First-principles data

- Pca2₁ Hf0.5Zr0.5O2 with 6.25% Sn on the cation sites, coherently strained (111) film, 0% biaxial, disorder represented by one Hf15Zr15Sn2O64 quasirandom cell, single ferroelectric domain, 1-axis long, 3-axis parallel to the fluorite-referenced polarization: DFT (PBEsol) (remark: not checked against measurements) elastic constant C11 347 GPa, elastic constant C22 380 GPa, elastic constant C33 368 GPa, elastic constant C23 123 GPa, elastic constant C13 99 GPa, elastic constant C12 137 GPa
- magnesium- and hafnium-codoped wurtzite AlN, with 8.33% and 8.33% of cation sites occupied, respectively, (0001) monodomain film, in-plane biaxial strain -3%, a single quasi-random Al40Mg4Hf4N48 configuration: r2SCAN+rVV10 (remark: not checked against measurements) elastic constant C11 404 GPa, elastic constant C12 180 GPa, elastic constant C13 122 GPa, elastic constant C33 387 GPa, elastic constant C44 92 GPa
- polar orthorhombic (Pca21) HfO2 with Y on 6.25% of the cation sites and compensating vacancies on 1.56% of the O sites, (001) film at -3% biaxial strain, one quasi-random Hf30Y2O63 cell, single domain, axis 1 the long one and 3 along the polarization as counted from fluorite: DFT (PBEsol) (remark: not checked against measurements) elastic constant C11 454 GPa, elastic constant C22 387 GPa, elastic constant C33 425 GPa, elastic constant C23 157 GPa, elastic constant C13 153 GPa, elastic constant C12 215 GPa
- magnesium- and zirconium-codoped wurtzite AlN, with 4.17% and 4.17% of cation sites occupied, respectively, fully relaxed, single Al44Mg2Zr2N48 SQS, single domain: DFT-LDA (remark: not checked against measurements) elastic constant C11 368 GPa, elastic constant C12 145 GPa, elastic constant C13 119 GPa, elastic constant C33 326 GPa, elastic constant C44 109 GPa
- O-doped wurtzite Al0.67Sc0.33N with O on 6.25% of anion sites and charge-compensating vacancies on 2.08% of cation sites, fully relaxed, single Al31Sc16N45O3 SQS, single domain: r2SCAN+rVV10 (remark: not checked against measurements) elastic constant C11 298 GPa, elastic constant C12 147 GPa, elastic constant C13 124 GPa, elastic constant C33 204 GPa, elastic constant C44 99 GPa
- Pca2₁ HfO2 with 37.5% Ce on the cation sites, cell and ions relaxed to zero stress, single Hf20Ce12O64 SQS cell, single-domain state, 1 along the long axis, 3 along P measured from the fluorite phase: r2SCAN+rVV10 (remark: not checked against measurements; the polar phase is strongly distorted) elastic constant C11 271 GPa, elastic constant C22 372 GPa, elastic constant C33 390 GPa, elastic constant C23 139 GPa, elastic constant C13 102 GPa, elastic constant C12 103 GPa
- beryllium- and zirconium-codoped wurtzite GaN, with 16.7% and 16.7% of cation sites occupied, respectively, fully relaxed, single Ga32Be8Zr8N48 SQS, single domain: DFT (r2SCAN) (remark: not checked against measurements) elastic constant C11 294 GPa, elastic constant C12 132 GPa, elastic constant C13 118 GPa, elastic constant C33 281 GPa, elastic constant C44 86 GPa
- Pca2₁ HfO2 with 6.25% Si on the cation sites, coherently strained (001) film, +1% biaxial, disorder represented by one Hf30Si2O64 quasirandom cell, single ferroelectric domain, 1-axis long, 3-axis parallel to the fluorite-referenced polarization: DFT-LDA (remark: not checked against measurements) elastic constant C11 306 GPa, elastic constant C22 384 GPa, elastic constant C33 391 GPa, elastic constant C23 142 GPa, elastic constant C13 111 GPa, elastic constant C12 119 GPa
- vacancy-compensated La-doped Pca2₁ HfO2, La on 6.25% of cation sites and vacancies on 1.56% of O sites, coherently strained (111) film, +1% biaxial, disorder represented by one Hf30La2O63 quasirandom cell, single ferroelectric domain, 1-axis long, 3-axis parallel to the fluorite-referenced polarization: DFT (r2SCAN) (remark: not checked against measurements) elastic constant C11 298 GPa, elastic constant C22 365 GPa, elastic constant C33 369 GPa, elastic constant C23 117 GPa, elastic constant C13 84 GPa, elastic constant C12 110 GPa
- polar orthorhombic (Pca21) HfO2 with Sm on 12.5% of the cation sites and compensating vacancies on 3.12% of the O sites, stress-free, one quasi-random Hf28Sm4O62 cell, single domain, axis 1 the long one and 3 along the polarization as counted from fluorite: DFT (PBEsol) (remark: not checked against measurements) elastic constant C11 316 GPa, elastic constant C22 360 GPa, elastic constant C33 363 GPa, elastic constant C23 129 GPa, elastic constant C13 111 GPa, elastic constant C12 141 GPa
- La-doped wurtzite AlN with La on 33.3% of cation sites, (0001) monodomain film, in-plane biaxial strain -1%, a single quasi-random Al32La16N48 configuration: DFT (r2SCAN) (remark: not checked against measurements) elastic constant C11 209 GPa, elastic constant C12 118 GPa, elastic constant C13 101 GPa, elastic constant C33 238 GPa, elastic constant C44 42 GPa
- polar orthorhombic (Pca21) HfO2 with La on 12.5% of the cation sites, Ce on 6.25% of the cation sites and compensating vacancies on 3.12% of the O sites, stress-free, one quasi-random Hf26La4Ce2O62 cell, single domain, axis 1 the long one and 3 along the polarization as counted from fluorite: DFT-LDA (remark: not checked against measurements; the polar phase is strongly distorted) elastic constant C11 357 GPa, elastic constant C22 389 GPa, elastic constant C33 383 GPa, elastic constant C23 147 GPa, elastic constant C13 131 GPa, elastic constant C12 146 GPa